Relaxed structures from a DFT study of Mn on Al's site at the As core of the perfect 60° dislocation in AlAs (F-43m)

They can include metastable forms and reference structures, such as a clean host or a free molecule. Learned potentials proposed many of the starting structures, and made any amorphous part.

The defect in the dipole's cell (Al287As288Mn, net moment 4 μB), relaxed in r2SCAN:
576
Lattice="18.933 -19.7561 -0.9002 22.6942 19.7561 0.4501 0 0 16.0645" pbc="T T T"
As 24.823 -0.435 -0.265
As 23.025 -3.709 -0.012
Al 18.33 -2.876 -0.02
Al 25.332 -2.868 -0.01
As 20.886 -6.996 0.149
Al 23.194 -6.173 0.121
As 16.093 -3.761 0.08
As 30.359 -3.425 0.149
As 20.666 -16.879 0.206
Al 23.038 -16.04 0.198
As 23.206 -13.57 0.226
Al 25.566 -12.773 0.235
As 25.623 -10.279 0.211
Al 20.944 -9.459 0.211
Al 27.964 -9.437 0.246
As 27.974 -6.916 0.178
Al 16.274 -6.2 0.219
Al 30.312 -5.992 0.237
Al 16.14 -16.059 0.266
As 16.293 -13.604 0.325
Al 18.598 -12.755 0.261
As 18.639 -10.297 0.262
Al 14.075 -9.505 0.382
As 14.018 -7.081 0.383
Al 11.631 -3.029 0.422
Al 32.901 -2.764 0.446
As 11.122 -0.649 0.375
As 11.784 -10.314 0.51
Al 9.461 -6.39 0.621
As 40.48 -0.442 0.608
Al 35.974 0.431 0.643
As 7.139 -7.071 0.728
As 9.451 -4.005 0.747
As 33.581 -0.366 0.704
As 36.525 2.85 0.782
Al 5.153 -2.85 0.875
Al 32.19 3.94 0.949
Al 34.491 7.032 0.9
Al 1.221 0.443 1.046
As 32.172 6.339 1.004
As 5.721 -0.431 1.067
Al 8.146 0.351 1.052
As 8.85 2.759 1.126
As 29.927 3.11 1.064
Al 29.844 10.274 1.106
As 11.321 6.046 1.217
Al 27.581 7.075 1.174
As 13.674 9.463 1.238
As 27.542 9.496 1.199
Al 11.357 3.509 1.254
As 25.327 6.183 1.295
Al 13.662 6.943 1.296
As 20.681 9.445 1.327
Al 16.022 10.278 1.306
Al 22.987 10.286 1.296
As 23.044 12.745 1.327
As 16.09 12.766 1.309
Al 18.451 13.567 1.349
Al 25.349 13.602 1.283
As 16.238 2.84 1.435
Al 25.456 3.738 1.356
As 18.409 6.151 1.366
Al 20.717 6.98 1.355
As 18.657 16.032 1.409
As 25.527 16.057 1.365
Al 21.034 16.881 1.413
As 23.215 2.856 1.457
Al 18.547 3.681 1.456
As 14.418 -0.542 1.561
Al 16.646 0.381 1.639
As 21.36 -0.442 1.72
As 28.266 -0.369 1.728
Al 23.621 0.419 1.703
As 19.519 -3.718 2.009
As 26.622 -3.654 2.04
Al 21.798 -2.881 1.967
Al 30.256 0.915 2.003
As 24.405 -6.978 2.144
Al 19.707 -6.172 2.149
Al 14.925 -2.909 2.067
Al 28.966 -2.765 2.09
Al 19.554 -16.04 2.223
Al 22.057 -12.745 2.236
As 22.11 -10.276 2.221
Al 24.44 -9.457 2.211
As 17.428 -7.021 2.228
Al 26.731 -6.135 2.165
As 17.222 -16.908 2.263
As 19.729 -13.58 2.262
Al 15.196 -12.75 2.347
As 29.123 -10.312 2.272
Al 17.496 -9.469 2.276
As 31.484 -6.884 2.272
As 15.209 -10.313 2.379
Al 12.873 -6.304 2.409
Al 33.867 -6.137 2.412
As 12.758 -3.891 2.392
Al 10.632 -9.55 2.54
As 34.035 -3.655 2.462
Al 36.473 -2.87 2.522
As 10.605 -7.149 2.602
As 37.03 -0.446 2.641
Al 39.405 0.418 2.625
Al 6.04 -6.239 2.757
Al 8.41 -3.16 2.785
Al 32.659 0.692 2.752
Al 35.522 3.778 2.809
As 6.1 -3.807 2.863
As 33.229 3.06 2.93
As 35.595 6.203 2.889
Al 31.032 7.099 3.033
As 8.887 -0.767 3.092
As 2.293 -0.414 3.052
Al 4.666 0.448 3.074
As 5.239 2.874 3.106
Al 7.672 3.635 3.126
Al 28.776 3.9 3.1
As 30.996 9.505 3.093
As 7.787 6.127 3.151
As 28.739 6.308 3.164
Al 10.16 6.918 3.218
Al 12.51 10.339 3.229
Al 26.407 10.304 3.223
As 12.617 2.833 3.283
As 14.889 6.147 3.324
Al 24.171 7.003 3.309
As 17.197 9.453 3.322
As 24.122 9.453 3.297
Al 19.526 10.271 3.336
As 26.431 12.74 3.276
Al 21.924 13.578 3.346
As 26.607 2.902 3.366
Al 14.96 3.656 3.395
As 21.888 6.156 3.367
Al 17.217 6.975 3.362
As 19.595 12.738 3.354
As 22.131 16.037 3.413
Al 24.468 16.912 3.389
Mn 13.255 0.403 3.54
As 19.763 2.855 3.483
Al 22.042 3.699 3.452
As 17.887 -0.445 3.692
Al 20.151 0.408 3.69
Al 27.046 0.491 3.691
As 24.823 -0.436 3.75
As 11.154 -0.745 3.914
As 23.024 -3.709 4.004
Al 18.329 -2.876 3.996
Al 25.331 -2.868 4.006
Al 23.193 -6.173 4.138
As 16.091 -3.756 4.096
As 20.666 -16.878 4.224
Al 23.038 -16.039 4.219
As 23.206 -13.57 4.244
As 25.622 -10.278 4.229
Al 20.943 -9.458 4.228
As 20.885 -6.995 4.165
As 27.973 -6.915 4.195
Al 16.271 -6.195 4.234
As 30.358 -3.425 4.166
Al 16.139 -16.059 4.284
As 16.293 -13.604 4.343
Al 18.597 -12.754 4.278
Al 25.566 -12.772 4.254
As 18.638 -10.296 4.279
Al 27.963 -9.436 4.265
Al 30.311 -5.991 4.254
Al 14.074 -9.501 4.403
As 14.015 -7.076 4.409
Al 11.614 -3.106 4.41
As 11.784 -10.313 4.528
Al 32.9 -2.764 4.463
Al 9.456 -6.408 4.635
As 40.48 -0.441 4.626
As 7.133 -7.077 4.743
As 33.58 -0.366 4.721
Al 35.973 0.431 4.661
As 9.426 -4.024 4.759
As 36.525 2.85 4.799
Al 5.161 -2.851 4.899
Al 34.491 7.033 4.917
Al 32.189 3.941 4.966
As 32.171 6.34 5.02
As 5.733 -0.427 5.087
Al 1.221 0.444 5.067
Al 8.148 0.376 5.096
As 8.856 2.773 5.137
As 29.927 3.11 5.08
Al 29.841 10.269 5.122
Al 27.58 7.073 5.19
As 27.539 9.494 5.215
Al 11.372 3.52 5.264
As 11.322 6.052 5.26
As 25.326 6.182 5.312
Al 13.665 6.945 5.312
As 20.682 9.445 5.343
As 13.675 9.465 5.257
Al 16.023 10.28 5.323
Al 22.988 10.286 5.313
As 23.046 12.745 5.345
As 16.091 12.767 5.326
Al 25.352 13.603 5.302
As 16.239 2.832 5.434
Al 25.456 3.737 5.372
As 18.409 6.149 5.381
Al 20.718 6.98 5.372
Al 18.451 13.567 5.365
As 18.657 16.032 5.426
As 25.533 16.059 5.385
Al 21.034 16.881 5.431
As 23.215 2.856 5.473
Al 18.546 3.679 5.466
As 14.457 -0.581 5.605
As 21.36 -0.442 5.737
As 28.265 -0.369 5.745
Al 16.665 0.374 5.667
Al 23.621 0.419 5.719
As 19.519 -3.717 6.026
Al 21.798 -2.88 5.984
Al 30.255 0.915 6.02
As 26.622 -3.654 6.056
Al 14.942 -2.933 6.107
Al 28.966 -2.765 6.107
Al 19.553 -16.04 6.241
As 22.11 -10.276 6.238
Al 24.439 -9.457 6.229
As 17.426 -7.018 6.244
As 24.404 -6.978 6.16
Al 19.707 -6.172 6.166
Al 26.73 -6.135 6.182
As 17.222 -16.908 6.28
As 19.728 -13.58 6.279
Al 22.056 -12.744 6.253
As 29.122 -10.308 6.294
Al 17.495 -9.467 6.292
As 31.484 -6.884 6.289
Al 15.196 -12.749 6.364
As 15.209 -10.312 6.397
Al 12.863 -6.277 6.428
Al 33.867 -6.137 6.429
As 12.744 -3.856 6.42
As 34.035 -3.655 6.479
Al 36.473 -2.87 6.539
Al 10.633 -9.545 6.558
As 10.604 -7.143 6.621
Al 39.405 0.418 6.643
As 37.029 -0.445 6.658
Al 6.053 -6.222 6.774
Al 8.451 -3.112 6.804
Al 32.658 0.692 6.768
Al 35.521 3.778 6.826
As 6.137 -3.785 6.881
As 33.228 3.06 6.947
As 35.595 6.204 6.906
As 9.067 -0.741 7.05
Al 31.032 7.101 7.05
As 2.301 -0.414 7.068
Al 4.681 0.442 7.104
As 5.245 2.872 7.124
Al 7.679 3.634 7.148
Al 28.776 3.901 7.117
As 30.997 9.508 7.11
As 7.788 6.126 7.17
As 28.74 6.309 7.181
Al 10.157 6.925 7.247
Al 12.51 10.339 7.247
Al 26.412 10.311 7.239
As 12.673 2.731 7.299
As 14.886 6.133 7.339
Al 24.173 7.007 7.325
As 17.195 9.447 7.338
As 24.127 9.458 7.313
As 26.443 12.75 7.293
As 26.608 2.903 7.382
Al 14.996 3.644 7.408
As 21.89 6.158 7.383
Al 17.216 6.968 7.377
Al 19.525 10.269 7.352
As 19.594 12.736 7.37
Al 21.924 13.577 7.362
As 22.132 16.036 7.429
Al 24.47 16.912 7.408
Al 13.199 0.268 7.48
As 19.765 2.857 7.497
Al 22.044 3.701 7.467
As 17.901 -0.444 7.718
Al 20.163 0.411 7.712
Al 27.046 0.491 7.708
As 24.823 -0.434 7.767
As 23.025 -3.708 8.021
Al 18.336 -2.876 8.015
Al 25.331 -2.867 8.022
As 16.1 -3.765 8.128
As 20.668 -16.879 8.24
Al 23.042 -16.041 8.235
As 25.622 -10.28 8.246
Al 20.943 -9.458 8.244
As 20.885 -6.995 8.182
As 27.973 -6.915 8.212
Al 23.193 -6.172 8.154
As 30.358 -3.425 8.182
Al 16.139 -16.058 8.3
As 23.206 -13.571 8.26
Al 18.596 -12.753 8.294
Al 25.566 -12.775 8.272
As 18.637 -10.295 8.296
Al 27.963 -9.435 8.284
Al 16.273 -6.204 8.258
Al 30.311 -5.992 8.271
As 16.293 -13.603 8.359
Al 14.072 -9.495 8.417
As 14.01 -7.067 8.423
Al 11.632 -3.022 8.447
As 11.157 -0.634 8.357
As 11.784 -10.311 8.545
Al 32.9 -2.764 8.479
As 40.483 -0.442 8.641
Al 9.462 -6.379 8.652
As 33.579 -0.366 8.737
Al 35.972 0.431 8.677
As 7.142 -7.064 8.761
As 9.453 -3.993 8.778
As 36.525 2.85 8.815
Al 5.17 -2.845 8.913
Al 34.491 7.035 8.933
Al 32.189 3.942 8.982
As 32.172 6.341 9.037
As 5.777 -0.436 9.096
Al 8.232 0.332 9.061
Al 1.226 0.442 9.083
As 8.867 2.756 9.15
As 29.927 3.111 9.097
Al 29.846 10.279 9.138
Al 27.582 7.077 9.206
As 27.544 9.5 9.231
Al 11.373 3.464 9.275
As 11.334 6.014 9.261
As 25.328 6.185 9.328
Al 13.666 6.935 9.327
As 13.675 9.457 9.272
Al 16.022 10.275 9.339
Al 22.99 10.288 9.329
As 16.09 12.763 9.342
Al 25.355 13.605 9.317
Al 25.457 3.74 9.388
As 18.411 6.152 9.397
Al 20.72 6.982 9.388
As 20.683 9.446 9.359
As 23.049 12.746 9.36
Al 18.45 13.566 9.381
As 18.658 16.031 9.442
As 25.541 16.059 9.398
Al 21.035 16.881 9.447
As 16.252 2.843 9.458
As 23.216 2.857 9.489
Al 18.56 3.684 9.485
As 14.425 -0.525 9.605
Al 16.67 0.392 9.676
Al 23.624 0.421 9.738
As 21.364 -0.441 9.758
As 28.266 -0.368 9.761
As 19.522 -3.717 10.045
Al 21.801 -2.88 10.002
Al 30.256 0.917 10.037
As 26.622 -3.652 10.072
Al 14.923 -2.918 10.107
Al 28.966 -2.764 10.123
Al 24.439 -9.457 10.244
As 24.404 -6.978 10.176
Al 19.708 -6.172 10.184
Al 26.729 -6.132 10.197
As 17.222 -16.909 10.294
Al 19.554 -16.04 10.254
As 19.728 -13.58 10.294
Al 22.055 -12.745 10.268
As 22.11 -10.276 10.254
As 29.125 -10.324 10.304
Al 17.496 -9.469 10.311
As 17.428 -7.021 10.266
As 31.483 -6.889 10.304
Al 15.195 -12.747 10.38
As 15.208 -10.309 10.411
Al 12.866 -6.272 10.448
Al 33.866 -6.139 10.444
As 12.741 -3.854 10.441
As 34.034 -3.657 10.494
Al 10.633 -9.538 10.573
As 10.604 -7.135 10.636
Al 36.472 -2.871 10.554
As 37.029 -0.446 10.673
Al 39.404 0.417 10.656
Al 6.053 -6.22 10.792
Al 8.449 -3.107 10.825
Al 32.658 0.693 10.785
Al 35.522 3.779 10.842
As 6.136 -3.786 10.898
As 35.595 6.205 10.922
As 33.229 3.061 10.963
As 9.027 -0.734 11.105
As 2.313 -0.415 11.08
Al 4.702 0.433 11.104
As 5.25 2.866 11.137
Al 28.776 3.903 11.133
Al 31.033 7.104 11.066
As 30.998 9.511 11.126
Al 7.685 3.619 11.161
As 7.792 6.115 11.182
As 28.741 6.311 11.197
As 12.667 2.734 11.326
Al 10.165 6.901 11.252
Al 24.173 7.007 11.341
As 24.127 9.458 11.329
Al 12.509 10.333 11.262
Al 26.413 10.312 11.255
As 26.443 12.749 11.309
As 26.608 2.904 11.398
Al 14.995 3.642 11.431
As 14.885 6.13 11.357
As 21.89 6.158 11.399
Al 17.216 6.966 11.395
As 17.194 9.446 11.354
Al 19.524 10.268 11.368
As 19.595 12.736 11.386
Al 21.925 13.577 11.378
As 22.135 16.036 11.444
Al 24.475 16.912 11.421
Al 13.144 0.274 11.508
As 19.767 2.858 11.517
Al 22.046 3.701 11.485
As 17.885 -0.442 11.731
Al 20.154 0.411 11.726
Al 27.049 0.493 11.724
As 24.825 -0.434 11.784
As 23.026 -3.708 12.038
Al 18.332 -2.875 12.03
Al 25.333 -2.866 12.039
As 16.091 -3.748 12.134
Al 23.042 -16.043 12.246
As 20.887 -6.995 12.198
As 27.973 -6.916 12.225
Al 23.195 -6.172 12.17
As 30.359 -3.425 12.197
As 20.668 -16.879 12.253
Al 16.139 -16.059 12.314
As 23.206 -13.573 12.273
Al 18.598 -12.756 12.31
Al 25.566 -12.777 12.283
As 18.64 -10.298 12.311
As 25.623 -10.282 12.259
Al 20.944 -9.458 12.26
Al 27.963 -9.437 12.291
Al 16.269 -6.193 12.271
Al 30.311 -5.992 12.285
As 16.293 -13.605 12.373
Al 14.073 -9.495 12.433
As 14.012 -7.068 12.439
As 11.116 -0.639 12.397
Al 11.627 -3.017 12.468
Al 32.9 -2.764 12.495
As 11.784 -10.309 12.559
Al 9.461 -6.379 12.67
As 40.482 -0.442 12.654
Al 35.973 0.43 12.692
As 7.141 -7.066 12.777
As 9.45 -3.995 12.798
As 33.58 -0.367 12.753
As 36.525 2.849 12.831
Al 5.167 -2.846 12.93
Al 34.491 7.036 12.949
Al 32.19 3.943 12.998
As 5.761 -0.435 13.122
Al 8.209 0.334 13.114
Al 1.226 0.442 13.089
As 29.927 3.111 13.113
As 32.172 6.342 13.052
As 8.861 2.754 13.176
Al 27.582 7.077 13.223
As 27.543 9.499 13.248
Al 29.845 10.279 13.155
Al 11.366 3.462 13.307
As 11.332 6.012 13.28
As 25.328 6.185 13.344
Al 13.664 6.934 13.346
As 13.674 9.456 13.288
Al 22.989 10.287 13.345
Al 25.354 13.604 13.333
Al 25.457 3.739 13.405
As 18.41 6.151 13.415
Al 20.719 6.982 13.404
As 20.682 9.445 13.375
Al 16.021 10.275 13.355
As 23.048 12.746 13.376
As 16.09 12.763 13.357
Al 18.45 13.565 13.397
As 25.539 16.058 13.415
As 16.247 2.842 13.479
As 23.216 2.857 13.506
Al 18.556 3.683 13.504
As 18.657 16.031 13.457
Al 21.034 16.88 13.459
As 14.407 -0.523 13.613
Al 16.656 0.389 13.696
As 21.362 -0.441 13.77
As 28.267 -0.368 13.777
Al 23.623 0.421 13.752
Al 21.799 -2.88 14.016
As 19.52 -3.717 14.058
As 26.623 -3.654 14.088
Al 14.92 -2.914 14.126
Al 28.967 -2.765 14.139
Al 30.256 0.917 14.052
As 24.405 -6.979 14.192
Al 19.708 -6.172 14.198
Al 26.731 -6.135 14.212
As 17.222 -16.909 14.31
Al 19.554 -16.042 14.269
As 19.729 -13.581 14.31
Al 22.057 -12.746 14.283
As 22.111 -10.277 14.269
As 29.122 -10.311 14.315
Al 17.497 -9.469 14.323
Al 24.44 -9.458 14.258
As 17.429 -7.021 14.274
As 31.484 -6.885 14.32
Al 15.196 -12.751 14.394
As 15.211 -10.314 14.424
Al 12.866 -6.275 14.464
Al 33.867 -6.137 14.46
As 12.741 -3.857 14.457
As 34.035 -3.656 14.51
Al 10.633 -9.541 14.589
Al 36.473 -2.87 14.57
As 10.605 -7.139 14.652
As 37.031 -0.446 14.689
Al 39.407 0.417 14.671
Al 6.051 -6.223 14.808
Al 8.444 -3.109 14.845
Al 32.659 0.692 14.8
As 6.132 -3.789 14.915
Al 35.522 3.778 14.857
As 35.595 6.204 14.936
As 33.229 3.06 14.978
As 2.294 -0.415 15.095
Al 4.67 0.44 15.114
Al 28.776 3.902 15.149
Al 31.033 7.102 15.081
As 30.998 9.509 15.142
As 9.025 -0.739 15.154
As 5.242 2.869 15.153
Al 7.676 3.627 15.178
As 7.788 6.121 15.197
As 28.741 6.31 15.213
Al 10.157 6.921 15.259
As 24.126 9.457 15.345
Al 12.51 10.338 15.276
Al 26.412 10.31 15.271
As 26.441 12.748 15.325
As 12.66 2.731 15.354
As 26.608 2.903 15.415
As 14.882 6.131 15.375
As 21.89 6.157 15.415
Al 17.213 6.966 15.412
Al 24.173 7.006 15.357
As 17.193 9.445 15.37
Al 19.523 10.268 15.384
As 19.593 12.735 15.401
Al 21.922 13.576 15.393
Al 24.466 16.911 15.434
As 19.764 2.857 15.535
Al 14.988 3.641 15.453
Al 22.043 3.7 15.502
As 22.129 16.035 15.459
Al 13.163 0.268 15.555
As 17.888 -0.443 15.742
Al 20.154 0.41 15.739
Al 27.047 0.491 15.74
